{"compound": "Rb2Co2NiS4", "space_group": "Fmmm, orthorhombic", "method": "DFT-PBEsol", "remark": "without LO-TO splitting", "top optical phonon [cm-1]": 392}
{"compound": "Mg3Zn4S5Se2", "space_group": "R3m", "system": "neutral Mg interstitial, 42-atom cell", "method": "DFT-r2SCAN", "largest shift of a host atom [Å]": 1.502}
{"compound": "(11-20) LaYCu2O4 surface", "space_group": "P-3m1, trigonal", "system": "slab thickness = 7.3 Å", "method": "DFT-HSE06", "surface energy [J/m2]": 0.8}
{"compound": "(101) La3Cu4P4O2 surface", "space_group": "I4/mmm, tetragonal", "system": "slab thickness = 3.9 Å", "method": "DFT-r2SCAN", "density of states within about 0.2 eV of the Fermi level [states/eV per atom]": 0.232}